r2SCAN+rVV10 run on β-Si₃N₄(0001) surface with 6.0 NH₂/nm² and 6.0 NH/nm², reaction N-H* + SiH2(NMe2)2 → N-SiH2(NMe2)* + HNMe2 (first ligand exchange), cell area 1.50 nm² finished: highest occupied level of the slab relative to the vacuum level before the reaction = -4.24 eV, slab LUMO energy relative to vacuum before the reaction step = -0.54 eV, change in outward dipole moment per cell from the initial surface to the transition state = -0.34 e Å
RPBE on rescaled r2SCAN geometries run on Ti₅Si₃ (P6₃/mcm), boron trapped by the titanium vacancy, the lowest of the inequivalent Ti sites, B coordinated by 1 Si and 8 Ti, one Si relaxed from its own site onto an Ti site (remark: not checked against measurements; a site further from the vacancy may bind it more) finished: binding energy Eb between the vacancy and the B interstitial (zero-point vibrations omitted, positive if binding is favourable) = -0.98 eV, energy released when the vacancy captures an interstitial B atom (positive if exothermic, with r²SCAN zero-point correction) = -0.95 eV